DFT results

## orthorhombic CsLa2AgSe4 in Cmcm
r2SCAN results
net moment: 0.0 μB/atom

## Ba6Mg2Sb2Te5 in R-3m
r2SCAN+rVV10 results
net moment: 0.0 μB/atom

## hexagonal copper(I) antimonide in P6_3/mmc
r2SCAN results
net moment: 0.0 μB/atom

## tetragonal TaNi2Os in P4/mmm
r2SCAN results
remark: the magnetic order is undecided
net moment: 0.1 μB/atom

## hexagonal Ta3NbN4 in P-6m2
r2SCAN results
net moment: 0.0 μB/atom

## hexagonal CsGdO2 in P6_3/mmc
r2SCAN results
net moment: 0.0 μB/atom

## monoclinic Al7O10 in C2/m
r2SCAN results
net moment: 0.0 μB/atom

## orthorhombic LiMgSn2Ta3WO16 in Cmm2
r2SCAN results
net moment: 0.0 μB/atom